* La2C2N4IBr in Pm: HSE06 (remark: doubtful: it includes the strain energy of another functional's geometry) energy of mixing from LaCN2Br and LaCN2I in the P21/m structure 5.759 meV/atom